First-principles data

| compound | symmetry | system | theory | result |
|---|---|---|---|---|
| Sr4Sb2Se | Pbam | - | HSE06 | least vertical distance from the electrons' band to the next, near its edge, in HSE06, up to 5 eV 0.60 eV; greater of the two carriers' density-of-states masses in HSE06 1.19 mₑ |
| TiVH₃ | R3m | - | r2SCAN | density 4.34 g/cm³; energy above competing phases 82 meV/atom; cohesive energy 3.63 eV/atom; states at Fermi level 0.22 per eV per atom |
| beta-vanadyl phosphate | Pnma | temperature: 300 | r2SCAN+U | lattice thermal conductivity along c at 300 K by the Boltzmann equation in r2SCAN+U 3.54 W/(m K) |
| MnCo₂Al₃ | P-3m1 | - | r2SCAN | bulk modulus 157 GPa |
| BaIr₂As₂ | I4/mmm | - | r2SCAN | shear modulus 47 GPa; Young's modulus 120 GPa |
| ErLuH2O2 | P-4m2 | - | r2SCAN | volume 11.5 Å³/atom |
| TaRe₅Te₈ | P1 | temperature: 600, bands: hse06, carriers: holes, doping: 19 | strained cells' levels (r2SCAN, without spin-orbit coupling) | holes' deformation potential 1.8 eV |
| BaPTe3 | P21/c | - | r2SCAN | volume 36.2 Å³/atom |